Calculated properties

crystal  space group  system  method  remark  result  experimental value
Lu2Pb2O7  No. 227  lattice fixed to that of Lu2Sn2O7  DD-RSH-CAM  -  calculated VBM–CBM gap 3.57 eV  -
SrCaYAgSe4  P2/m  -  DFT-LDA  -  formation enthalpy -1.61 eV atom⁻¹  -
InPd  P63/mmc  -  HSE06 hybrid DFT  -  calculated VBM–CBM gap 0.00 eV  InPd (B2, Pm-3m): band gap = 0 eV (a metal, no gap)
ZrSn3S7Se  No. 160  -  DFT (PBEsol)  -  conduction-band effective mass 0.43 m_e  -
CoSnO3  No. 148  -  r2SCAN meta-GGA  -  atomic volume 11.3 A^3/atom  -
Cs3TlF4  No. 160  under biaxial strain of -2% in the (0001) plane  r2SCAN meta-GGA  -  minimum optical phonon frequency ω_min at the Γ point (imaginary modes negative) 32.76 cm⁻¹  -
Ga4PSb3  No. 160  lattice fixed to that of Ga4PAs3  EV93  -  DOS within ~0.2 eV of E_F 0.023 states/eV per atom  -
Ag2GaBTeSe3  No. 1  -  PET-OMAD-S+D3(BJ) (machine-learned potential)  -  formation enthalpy -0.12 eV atom⁻¹  -
Sc6Ru2Li3Ag  No. 107  -  r²SCAN+rVV10  -  atomic volume 19.2 A^3/atom  -
RbLiZrF6  No. 149  -  r²SCAN+D3(BJ)-ATM  doubtful  hole effective mass (harmonic mean over directions) 6.787 m_e  -
Na2GeTeO6  No. 148  -  MACE-MPA-0 (machine-learned potential)  -  elastic modulus C11 255.8 GPa; elastic modulus C12 97.11 GPa; elastic modulus C13 60.95 GPa; elastic modulus C33 246.8 GPa; elastic modulus C44 -399.3 GPa  -
Mg3HgS4  No. 215  pressure: 3 GPa  r2SCAN meta-GGA  -  calculated lowest direct band-gap energy E_dir 2.538 eV  -
CsK2RbAu2P2  No. 6  under biaxial strain of +1% in the (001) plane  DD-RSH-CAM  -  calculated VBM–CBM gap 1.95 eV  -
HfPb3O8  No. 71  -  PET-MAD-S 1.6 (machine-learned potential)  doubtful: the cell and its end members may not have kept one structure  mixing enthalpy with respect to P42/mnm PbO2 and P42/mnm HfO2 27.30 meV atom⁻¹  -
In4GaP3As2  R3m  -1.5% uniaxial strain along [11-20]  GFN1-xTB (tight binding)  -  elastic strain energy 1.090 meV atom⁻¹; uniaxial stress σ (positive in tension) -0.927 GPa  -
ZrWTi2  No. 225  -  HSE06 hybrid DFT  doubtful: it includes the strain energy of another functional's geometry  formation enthalpy 0.23 eV atom⁻¹  -
Ba2N  No. 129  -  DFT-LDA  doubtful  DOS within ~0.2 eV of E_F 0.586 states/eV per atom  -
InGaN2  No. 115  pressure: 20 GPa  PBEsol on HSE06 bands with spin–orbit coupling  -  electron mobility (directional average, 300 K) 1673 cm2/V·s; mobility of electrons within the basal plane at T = 300 K 1697 cm2/V·s; c-axis electron mobility at 300 K 1627 cm2/V·s; Tr(μ_h)/3 at T = 300 K 122.8 cm2/V·s; basal-plane μ_p at 300 K 126.7 cm2/V·s; 300 K hole mobility along the crystallographic c axis 115.0 cm2/V·s  -
Al2Se2Te  No. 71  -  r2SCAN meta-GGA  -  formation enthalpy -0.65 eV atom⁻¹  -
CdHg3STe3  No. 38  under biaxial strain of +1.6% in the (001) plane  PET-OMAD-S (machine-learned potential)  -  atomic volume 32.2 A^3/atom  -
Hf2NbV5S12  No. 1  -  MACE-MPA-0 (machine-learned potential)  -  θ_D from elastic constants 303.5 K  -
In2Ga2SSe3  No. 6  under biaxial strain of -2% in the (001) plane  PET-OMat-S+D3(BJ) (machine-learned potential)  -  atomic volume 25.3 A^3/atom  -
MnBeGeSiAs4  No. 82  -  r2SCAN meta-GGA  -  atomic volume 21.2 A^3/atom  -
VNO5  P4/nmm  -  r2SCAN meta-GGA  -  conduction-band effective mass 2.97 m_e  -
ScZn2SbSO5  No. 1  -  SCAN+rVV10  doubtful: it includes the strain energy of another functional's geometry  formation enthalpy -1.97 eV atom⁻¹  -
W8NbMo  No. 2  under biaxial strain of -1.5% in the (001) plane  r2SCAN meta-GGA  without LO-TO splitting  highest optical phonon frequency at Γ 276 cm⁻¹  -
CoNi2Ga  P4/mmm  -3% uniaxial strain along [001]  MACE-MPA-0 (machine-learned potential)  without LO-TO splitting  highest optical phonon frequency at Γ 249 cm⁻¹  -
Ta3W2Mo  P3m1  -  DFT (PBEsol)  -  intrinsic resistivity at 300 K 6.9 micro-ohm cm  -
Ba3Al3Ge2SbO14  No. 150  lattice fixed to that of Ba3Ga3Ge2SbO14  optB86b-vdW  -  calculated VBM–CBM gap 3.55 eV  -
BaAgAl2  R-3m  -  PET-OMat-S (machine-learned potential)  -  elastic modulus C44 17.23 GPa; Voigt-Reuss-Hill Poisson ratio ν_VRH 0.270; longitudinal acoustic velocity (polycrystalline average) 3.873 km/s; transverse wave speed c_T in a polycrystalline solid 2.174 km/s; θ_D from elastic constants 239.2 K  -
HfTi2Ga  No. 123  -  optB88-vdW  -  DOS within ~0.2 eV of E_F 0.934 states/eV per atom  -
Lu2In2Se5S  No. 8  -  HSE06+D3(BJ)  -  calculated lowest direct band-gap energy E_dir 1.410 eV; hole effective mass (harmonic mean over directions) 0.408 m_e  -